First-principles data

| Crystal | System | Functional | Remark | (+3/+1) charge transition level above the a-ZrO2 VBM [eV] |
|---|---|---|---|---|
| O vacancy with added H near the amorphous ZrO2/amorphous Al2O3 interface | 5.2 Å into the amorphous Al2O3 from interface 1 | HISS | one site in one model; the passivant doesn't stay bonded at the defect; a nearby site is lower; a lower state of another sort isn't counted; includes a wider rearrangement of the stack; its depth differs with its charge; the same calculation in HSE06 missed its lab check | 3.14 |